{"formula": "WMoSeTe3", "sg": "P3m1, trigonal", "case": "neutral interstitial O, cell size N_atoms = 24", "xc": "rev-vdW-DF2", "max. displacement of host atoms [angstrom]": 0.112}
{"formula": "HfTe2", "sg": "P-3m1, trigonal", "case": "neutral interstitial O, cell size N_atoms = 27", "xc": "PBE+D3(BJ)", "max. displacement of host atoms [angstrom]": 0.820}
{"formula": "SnSi3", "sg": "R-3m, rhombohedral", "case": "neutral Sn self-interstitial, cell size N_atoms = 32", "xc": "r2SCAN", "max. displacement of host atoms [angstrom]": 2.317}